Computed values

Crystal  Space group  System  Functional  Result  measured
Po(110) surface  Pm-3m  Po termination above Po  r2SCAN+rVV10  workfunction 4.58 eV  -
orthorhombic CsPbBr<sub>3</sub>(010) surface  -  a half layer of Pb termination above Br, from the bulk band edges  r2SCAN+rVV10  ionisation energy 5.09 eV  CsPbBr3 (Pnma): ionisation energy 5.91 eV (film, UPS)